optB88-vdW//r2SCAN+rVV10 run on Cu (111), bare, reaction Si2Cl6 → Si2Cl5* + Cl*, 0.88 nm² cell (remark: r2SCAN+rVV10 missed its lab check on barriers) finished: transition-state energy (relative to the separated reactants) = 0.13 eV
LAK on r2SCAN geometries run on reduced-density amorphous InGaZnO4 (ρ = 5.24 g cm⁻³), O atom (bonded to 1 In, 1 Ga and 1 Zn; 3.37 Å from the defect) at an O vacancy (charge +2; the missing O was bonded to 2 Ga and 1 Zn; nearest metals Zn at 1.7 Å, Ga at 2.6 Å, Ga at 2.8 Å, Ga at 3.6 Å and Ga at 3.7 Å) (remark: such values missed their lab check; a learned potential made the glass; includes a lasting rearrangement of the glass) finished: quadrupole coupling C_Q of ¹⁷O = 4.66 MHz
r2SCAN run on interstitial O at the asymmetric 31° grain boundary (-5 -3 4)/(-3 2 1) in θ-CuAl2, site ranked 2 of 88 from the most stable by a learned potential, 0.91 solute atoms per nm² (remark: not checked against measurements) finished: segregation energy from its most stable site in bulk CuAl2 (negative if bound) = -0.02 eV
HSE06 on r2SCAN geometries run on amorphous In-Ga-Zn oxide (In:Ga:Zn = 2:1:1), In atom (with a share of the trapped electrons; neighbours O at 2.16, 2.16, 2.24 and 2.48 Å; nearest metal In at 2.73 Å; 2.77 Å from the defect) at interstitial H (charge -1; as a hydroxyl; nearest metals In at 2.7 Å, In at 2.8 Å, In at 2.9 Å, Ga at 2.9 Å and Ga at 2.9 Å) (remark: such values missed their lab check, which had only other elements; a learned potential made the glass; metals trap two of the electrons, and in HSE06 such forms are almost never as stable as charge +1; includes a lasting rearrangement of the glass) finished: quadrupole coupling C_Q of ¹¹⁵In = 541 MHz, field-gradient asymmetry η = 0.39
r2SCAN+rVV10//rev-vdW-DF2 run on the reaction MoOF4* → MoF4* + O* on Mo(110) precovered with 8.0 O per nm², 1.12 nm² cell (remark: the same calculation in rev-vdW-DF2 missed its lab check on clean surfaces' barriers; the layer rearranges into a higher form than its reference, and a lower one may exist) finished: activation barrier from the adsorbed reactant = 0.04 eV, reverse activation barrier from the separately adsorbed products = 0.76 eV, energy of the transition state relative to the gas-phase reactant = -2.82 eV, energy of the transition state less that on the clean surface, both relative to the gas = 1.25 eV
PBEsol run on Zr5RuSb3 (P63/mcm, #193), r2SCAN structure finished: ballistic conductance per area (across the (0001) plane) = 0.478 ×10¹⁵ S/m², ballistic conductance per area (across the (10-10) plane) = 0.313 ×10¹⁵ S/m², ballistic conductance per area (across the (11-20) plane) = 0.316 ×10¹⁵ S/m², ballistic conductance per area (across the (10-11) plane) = 0.433 ×10¹⁵ S/m²
r2SCAN+rVV10 with its own Born charges and ε∞ run on rutile TiO2 with 1 B for Ti and 1 interstitial H in 8 formula units, lowest arrangement found, stress-free, space group P1, the ideal rutile cell's axes a ≤ b, single domain at 0 K and fixed strain (remark: this method missed its lab check; the cell is polar, so this may be a frozen ferroelectric's response; undoped rutile TiO2 comes out much too soft) finished: static permittivity along a = 72.1, static permittivity along b = 82.0, static permittivity along c = 67.5
PBE0-D3(BJ) on r2SCAN+rVV10 geometries run on organosilicate glass (SiCOH) with two methyl groups to three Si (modelled as Si27C18O45H54), reaction Si-CH3 + CH3OH → Si-OCH3 + CH4 of one molecule with one Si-CH3 bond, at one 1.84 Å bond picked for a low transition state and for a low product, with the attacked Si bonded to 3 O and 1 C, and the leaving C to 3 H and 1 Si at angles of 109°, 112° and 112° to the bond (remark: the glass is a bond-switching model) finished: theoretical gap of the cell at Γ (before the molecule comes) = 7.97 eV, theoretical gap of the cell at Γ (with the molecule beside it, before it reacts) = 6.78 eV, theoretical gap of the cell at Γ (at the transition state) = 6.73 eV, theoretical gap of the cell at Γ (in the product) = 7.71 eV
B2GP-PLYP-D3(BJ)//ωB97X-D3(BJ) run on electron-impact ion-pair formation from gas-phase Mo(OH)3 yielding Mo(OH)2⁺ and OH⁻ (remark: not checked against measurements) finished: thermochemical threshold energy at 0 K = 9.69 eV
DD-PBE0 run on V_O+2H complex in a-GaZnO (Ga:Zn = 1:1) (remark: a learned potential made the glass; not checked against measurements) finished: standard deviation over sites of the lowest single-hop barrier (charge 0, H moves among the metals) = 0.61 eV, standard deviation over sites of the lowest single-hop barrier (charge 0, from two H on metals to H2) = 0.33 eV, standard deviation over sites of the lowest single-hop barrier (charge 0, from two H on metals to one H on metal and a hydroxyl) = 0.22 eV
r2SCAN with half a core hole run on non-crystalline In-Zn oxide of metal composition In:Zn = 1:1, O atom (neighbours Zn at 1.95 Å (which has 4 O), In at 2.05 Å (5 O), In at 2.11 Å (6 O)), defect-free, quenched sample 1, 1 eV broadening, energy scale calibrated to ZnO's measured peak (remark: such values missed their lab check; a learned potential made the glass) finished: onset of the O K-edge absorption (where the cross-section reaches 0.25 Mb) = 531.29 eV, centroid of the O K-edge absorption (over 528 to 548 eV) = 538.71 eV, peak energy of the O K-edge absorption (1st of 4 peaks) = 533.3 eV, peak energy of the O K-edge absorption (2nd of 4 peaks) = 537.5 eV, peak energy of the O K-edge absorption (3rd of 4 peaks) = 542.9 eV, peak energy of the O K-edge absorption (4th of 4 peaks) = 545.6 eV
RPBE run on Σ39 (752)[-111] symmetric tilt grain boundary in CsCl-type NiAl (remark: not checked against measurements) finished: grain boundary energy = 0.998 J/m²
ωB97M-V without VV10//ωB97X-D3(BJ) run on gaseous Zn(Me-amd)2, name: bis(N,N'-dimethylacetamidinato)zinc finished: dipole moment = 0.00 D
HSE06 run on C-type Y2O3, Au interstitial (remark: a lower state may be missing; spin-orbit coupling matters here, and is left out; the carriers may be the host's own; less sure for a partly filled d or f shell; a charge may not be stable; an unsure finite-size correction; the host's gap may be too narrow; this method missed its lab check) finished: transition level above valence band (+5/+4) = 0.01 eV, transition level below conduction band (+5/+4) = 5.64 eV
r2SCAN molecular dynamics run on (111) face of silicon with F at a coverage of 5.2 nm⁻² substituting for H in an original termination of one H per outermost atom, recoil ejection of F from the surface, kick along the outward normal to the F atom, which has 1 F-Si bond to the surface and is outermost, 1.15 nm² cell at 0 K (remark: this method missed its lab check on differences between elements' cohesive energies; from the kinematics of one elastic head-on hit from behind, so not a sputtering threshold) finished: minimum He ion energy to give the threshold recoil = 11.5 eV, minimum Ne ion energy to give the threshold recoil = 6.59 eV, minimum Ar ion energy to give the threshold recoil = 7.54 eV, minimum Kr ion energy to give the threshold recoil = 10.9 eV, minimum Xe ion energy to give the threshold recoil = 14.9 eV, minimum electron energy to give the threshold recoil = 54.2 keV
HISS run on an O vacancy with added N near the interface of amorphous SiO2 on amorphous InGaZnO4 (model 2), 6.6 Å into the amorphous InGaZnO4 from interface 1 (remark: one site in one model; a nearby site is lower; a lower state of another sort isn't counted; a lower structure may be missing; includes a wider rearrangement of the stack; an unsure charge correction; not checked against measurements) finished: passivation reaction energy (negative if exothermic) exchanging atoms with N2 molecules (Fermi level at mid-gap of amorphous InGaZnO4) = -0.55 eV, passivation reaction energy (negative if exothermic) from NH3, releasing 3/2 H2 (Fermi level at mid-gap of amorphous InGaZnO4) = 0.67 eV
HSE06 run on MgO, B incorporated on the Mg sublattice, neutral, 1 unpaired electron, B relaxed off the site finished: on-site force constant of B (softest direction) = 18.9 eV/Å², on-site force constant of B (intermediate direction) = 18.9 eV/Å², on-site force constant of B (stiffest direction) = 19.5 eV/Å²
r2SCAN+rVV10 run on polar orthorhombic ZrO2 with Ce substituting for 6.25% of the cations, (001) film at +1% biaxial strain, one quasi-random Zr30Ce2O64 cell, uniform polarization reversal with oxygen crossing the cation planes, through Pbcm finished: volume per cation site (at the transition state) = 33.80 Å³, theoretical band gap (at the transition state) = 2.25 eV
r2SCAN run on TiTaN2 (I41/amd, #141), Al interstitial, an ordered alloy (remark: not checked against measurements) finished: solution energy (against bulk Al) = 7.63 eV
r2SCAN run on low quartz (SiO2), vacancy-vacancy pair (V(O)–V(O)), in its lowest form at each charge (remark: not checked against measurements) finished: relaxation volume (charge 0) = -19.2 Å³, slope of the formation energy with tensile biaxial strain in the (001) plane (charge 0) = 69 meV/%, slope of the formation energy with tensile strain under uniaxial stress along [100] (charge 0, minimum over orientations) = 1 meV/%, slope of the formation energy with tensile strain under uniaxial stress along [100] (charge 0, maximum over orientations) = 50 meV/%
r2SCAN on r2SCAN+rVV10 geometries run on bare (110)-oriented tungsten surface, C atom (in C8H8O2Ru; bonded to 2 H and 2 C; one of 2 alike) of reacted tricarbonyl(1,3-cyclohexadiene)ruthenium (split into C8H8O2Ru (on W) and CO (on W)), coverage 0.88 per nm² (remark: other products may be lower) finished: Bader charge of C (ground state) = 0.03 e, range of the initial-state C 1s shifts over the like atoms (highest less lowest) = 0.16 eV
PBEsol + transition-state theory with r2SCAN vibrations run on Ru2Si (Pnma, #62), 0.2 at.% excess Si (remark: the same calculation in r2SCAN missed its lab check on diffusion in compounds; a lower path may exist) finished: Arrhenius activation energy at 300 °C of the net-transport (not tracer) diffusivity of whole formula units (along a) = 3.29 eV, log10 of the net-transport (not tracer) diffusivity of whole formula units in cm²/s at 100 °C (along a) = -46.4, log10 of the net-transport (not tracer) diffusivity of whole formula units in cm²/s at 300 °C (along a) = -31.0, log10 of the net-transport (not tracer) diffusivity of whole formula units in cm²/s at 400 °C (along a) = -26.7
HSE06-D3(BJ)//r2SCAN+rVV10 with a ωB97M-V cluster correction run on (OH + H)/Si0.5Ge0.5(100) (one Si–OH and one Ge–H per dimer, alternate sides of the row), etch step (*Ge)(*GeH)(*Si)Si(OH) + H2O(g) + H2O(g) → (*Ge)(*GeH)Si(OH)2 + *SiH + H2O(g) (H2O breaking the Si-Si back bond, with a second H2O as the proton's relay), at the Si that starts bonded to O at 1.66, Si at 2.36, Ge at 2.40 and Ge at 2.47 Å, whose 2.36 Å bond breaks, 1.22 nm² cell (remark: r2SCAN+rVV10 missed its lab check on barriers; one random arrangement of the alloy) finished: activation barrier (from the adsorbed state) = 1.86 eV, transition-state energy (relative to the separated reactants) = 0.61 eV, reverse barrier (from the adsorbed products) = 1.74 eV
r2SCAN on r2SCAN+rVV10 geometries run on Ru(0001)-(2×2) with 0.25 ML of O in hcp sites, surface Ru atom (bonded to H and 9 Ru, and to C of the adsorbate; 1.2 Å below the adsorbate-free surface's top heavy atom) beside reacted AlHMe2 (split into CH4Al (on O and Ru) and CH3 (on Ru)), coverage 0.99 per nm² (remark: other products may be lower) finished: Bader charge of Ru (ground state) = 0.08 e, Bader charge of Ru (with the core hole, counting its charge) = -0.21 e